* SrGeF6 in P4_2/m, No. 84: DFT (r2SCAN) hole polaron level above the VBM 4.97 eV, self-trapping energy for holes 2.01 eV